{"compound": "α-arsenic telluride", "system": "Bi-for-As substitution, on the 4i site with 3 Te neighbours at a mean 2.67 Å", "method": "r²SCAN+rVV10", "distance from the Bi atom to its nearest neighbour, Te (charge 0) [Å]": 2.89, "displacement of the Bi atom from the lattice site (charge 0) [Å]": 0.34}